Compound; Symmetry; Theory; Result
tetragonal CuHgNiF₆; P4₂nm, #102; r2SCAN+U; "2p-projected electron count per F site in the occupied bands 5.7; normalized first moment of the occupied F 2p projected density of states about the VBM -3.28 eV"
Ruddlesden-Popper Sr₃Fe₂O₆; -; r2SCAN+U; "3d-projected electron count per Fe site in the occupied bands 5.7; normalized first moment of the occupied Fe 3d projected density of states about the VBM -5.27 eV; 2p-projected electron count per O site in the occupied bands 5.3; normalized first moment of the occupied O 2p projected density of states about the VBM -2.20 eV"
orthorhombic Ag₂CuHF₆; Pmn2₁, #31; r2SCAN+U; "4d-projected electron count per Ag site in the occupied bands 9.6; normalized first moment of the occupied Ag 4d projected density of states about the VBM -1.78 eV; 3d-projected electron count per Cu site in the occupied bands 9.1; normalized first moment of the occupied Cu 3d projected density of states about the VBM -3.75 eV; 1s-projected electron count per H site in the occupied bands 0.3; normalized first moment of the occupied H 1s projected density of states about the VBM -7.92 eV"
orthorhombic Ce₃AlS₆; Cmc2₁, #36; DFT-r2SCAN; "5d-projected electron count per Ce site in the occupied bands 1.7; 4f-projected electron count per Ce site in the occupied bands 1.2; normalized first moment of the occupied Ce 4f projected density of states about the VBM -0.39 eV; 3p-projected electron count per Al site in the occupied bands 1.6; 3p-projected electron count per S site in the occupied bands 4.7; normalized first moment of the occupied S 3p projected density of states about the VBM -3.31 eV"
orthorhombic Y₅Rh₆In; Immm, #71; DFT-r2SCAN; "5p-projected electron count per In site in the occupied bands 2.1; occupied In 5p band center relative to the Fermi level -3.23 eV"
triclinic C₁₀H₁₅AuClOP; P-1, #2; r2SCAN+rVV10; "3p-projected electron count per P site in the occupied bands 2.3; normalized first moment of the occupied P 3p projected density of states about the VBM -4.61 eV; 2p-projected electron count per O site in the occupied bands 4.9; normalized first moment of the occupied O 2p projected density of states about the VBM -4.62 eV; 3p-projected electron count per Cl site in the occupied bands 5.6; normalized first moment of the occupied Cl 3p projected density of states about the VBM -2.04 eV"
BaPt2Sn2; P4/nmm; DFT-r2SCAN; "5p-projected electron count per Ba site in the occupied bands 6.0; occupied Ba 5p band center relative to the Fermi level -13.40 eV; 5d-projected electron count per Pt site in the occupied bands 9.2; occupied Pt 5d band center relative to the Fermi level -3.24 eV; 5s-projected electron count per Sn site in the occupied bands 1.5; occupied Sn 5s band center relative to the Fermi level -7.54 eV"
tetragonal Ti₅SiB₂; I4/mcm, #140; DFT-r2SCAN; "3d-projected electron count per Ti site in the occupied bands 2.9; occupied Ti 3d band center relative to the Fermi level -1.71 eV; 3p-projected electron count per Si site in the occupied bands 3.3; occupied Si 3p band center relative to the Fermi level -2.99 eV; 2p-projected electron count per B site in the occupied bands 2.8; occupied B 2p band center relative to the Fermi level -2.87 eV"
hexagonal Y₆MnGa₂; P-62m, #189; DFT-r2SCAN; "4d-projected electron count per Y site in the occupied bands 2.0; occupied Y 4d band center relative to the Fermi level -1.23 eV; 3d-projected electron count per Mn site in the occupied bands 5.5; occupied Mn 3d band center relative to the Fermi level -3.27 eV; 4s-projected electron count per Ga site in the occupied bands 1.2; occupied Ga 4s band center relative to the Fermi level -5.93 eV"
hexagonal YHfNi₂P₂; P6₃/mmc, #194; DFT-r2SCAN; "4d-projected electron count per Y site in the occupied bands 2.2; occupied Y 4d band center relative to the Fermi level -2.81 eV; 5d-projected electron count per Hf site in the occupied bands 3.1; occupied Hf 5d band center relative to the Fermi level -3.06 eV; 3d-projected electron count per Ni site in the occupied bands 8.9; occupied Ni 3d band center relative to the Fermi level -2.48 eV"
orthorhombic LaY₂Mg₃Pt₃; Amm2, #38; DFT-r2SCAN; "5d-projected electron count per La site in the occupied bands 2.5; occupied La 5d band center relative to the Fermi level -2.49 eV; 4f-projected electron count per La site in the occupied bands 0.2; occupied La 4f band center relative to the Fermi level -2.08 eV; 4d-projected electron count per Y site in the occupied bands 2.1; occupied Y 4d band center relative to the Fermi level -2.45 eV"
cubic Fr₂AgBiI₆; Fm-3m, #225; r2SCAN+rVV10; "4d-projected electron count per Ag site in the occupied bands 9.9; normalized first moment of the occupied Ag 4d projected density of states about the VBM -3.39 eV; 6s-projected electron count per Bi site in the occupied bands 2.0; normalized first moment of the occupied Bi 6s projected density of states about the VBM -10.66 eV; 6p-projected electron count per Bi site in the occupied bands 2.3; 5p-projected electron count per I site in the occupied bands 5.5"
monoclinic C₁₁H₁₈O₃; P2₁, #4; r2SCAN+rVV10; "2p-projected electron count per C site in the occupied bands 2.9; normalized first moment of the occupied C 2p projected density of states about the VBM -4.25 eV; 1s-projected electron count per H site in the occupied bands 0.7; normalized first moment of the occupied H 1s projected density of states about the VBM -4.60 eV; 2p-projected electron count per O site in the occupied bands 4.6; normalized first moment of the occupied O 2p projected density of states about the VBM -3.78 eV"
orthorhombic Cr₃NiP₂; Pmc2₁, #26; DFT-r2SCAN; "3d-projected electron count per Cr site in the occupied bands 5.2; occupied Cr 3d band center relative to the Fermi level -2.34 eV; 3d-projected electron count per Ni site in the occupied bands 8.8; occupied Ni 3d band center relative to the Fermi level -2.74 eV; 3p-projected electron count per P site in the occupied bands 3.8; occupied P 3p band center relative to the Fermi level -5.25 eV"
Ti10MnSb5; I422; DFT-r2SCAN; "5p-projected electron count per Sb site in the occupied bands 3.8; occupied Sb 5p band center relative to the Fermi level -3.89 eV"
Ag2HgICl3; Cm; r2SCAN+rVV10; "4d-projected electron count per Ag site in the occupied bands 9.9; normalized first moment of the occupied Ag 4d projected density of states about the VBM -2.38 eV; 5d-projected electron count per Hg site in the occupied bands 9.9; normalized first moment of the occupied Hg 5d projected density of states about the VBM -6.51 eV; 5p-projected electron count per I site in the occupied bands 5.3; normalized first moment of the occupied I 5p projected density of states about the VBM -2.31 eV"
triclinic Ac₂Ge₂O₇; P1, #1; DFT-r2SCAN; "6d-projected electron count per Ac site in the occupied bands 1.0; normalized first moment of the occupied Ac 6d projected density of states about the VBM -2.29 eV; 5f-projected electron count per Ac site in the occupied bands 0.4; normalized first moment of the occupied Ac 5f projected density of states about the VBM -1.79 eV; 4s-projected electron count per Ge site in the occupied bands 0.6; normalized first moment of the occupied Ge 4s projected density of states about the VBM -6.45 eV"
triclinic C₁₄H₁₄N₄; P-1, #2; r2SCAN+rVV10; "2p-projected electron count per C site in the occupied bands 2.8; normalized first moment of the occupied C 2p projected density of states about the VBM -4.64 eV; 1s-projected electron count per H site in the occupied bands 0.7; normalized first moment of the occupied H 1s projected density of states about the VBM -5.25 eV; 2p-projected electron count per N site in the occupied bands 3.6; normalized first moment of the occupied N 2p projected density of states about the VBM -2.85 eV"
triclinic C₁₀H₂₂I₂N₁₀NiS₂; P-1, #2; r2SCAN+rVV10; "3d-projected electron count per Ni site in the occupied bands 8.3; normalized first moment of the occupied Ni 3d projected density of states about the VBM -1.59 eV; 2p-projected electron count per C site in the occupied bands 2.8; normalized first moment of the occupied C 2p projected density of states about the VBM -5.51 eV; 2p-projected electron count per N site in the occupied bands 3.6; normalized first moment of the occupied N 2p projected density of states about the VBM -5.81 eV"
rhombohedral ScTa₂Fe₉; R-3m, #166; DFT-r2SCAN; "3d-projected electron count per Sc site in the occupied bands 1.9; occupied Sc 3d band center relative to the Fermi level -2.06 eV; 5d-projected electron count per Ta site in the occupied bands 4.0; occupied Ta 5d band center relative to the Fermi level -2.74 eV; 3d-projected electron count per Fe site in the occupied bands 6.8; occupied Fe 3d band center relative to the Fermi level -2.55 eV"
Zr4Cr4Si7; I4/mmm; DFT-r2SCAN; "4d-projected electron count per Zr site in the occupied bands 3.2; occupied Zr 4d band center relative to the Fermi level -2.52 eV; 3d-projected electron count per Cr site in the occupied bands 5.2; occupied Cr 3d band center relative to the Fermi level -2.44 eV; 3p-projected electron count per Si site in the occupied bands 2.9; occupied Si 3p band center relative to the Fermi level -3.56 eV"
monoclinic Tl₂Sn₃Te₄; C2/m, #12; r2SCAN+rVV10; "5s-projected electron count per Te site in the occupied bands 1.8; occupied Te 5s band center relative to the Fermi level -11.43 eV; 5p-projected electron count per Te site in the occupied bands 4.3; occupied Te 5p band center relative to the Fermi level -2.87 eV"
K2PuW3O12; R-3m; r2SCAN+U; "3p-projected electron count per K site in the occupied bands 6.0; normalized first moment of the occupied K 3p projected density of states about the VBM -12.84 eV; 6d-projected electron count per Pu site in the occupied bands 1.4; normalized first moment of the occupied Pu 6d projected density of states about the VBM -3.49 eV; 5f-projected electron count per Pu site in the occupied bands 4.7; normalized first moment of the occupied Pu 5f projected density of states about the VBM -1.27 eV"
orthorhombic CoNi₅; Amm2, #38; DFT-r2SCAN; "3d-projected electron count per Co site in the occupied bands 7.7; occupied Co 3d band center relative to the Fermi level -3.16 eV; 3d-projected electron count per Ni site in the occupied bands 8.8; occupied Ni 3d band center relative to the Fermi level -2.40 eV"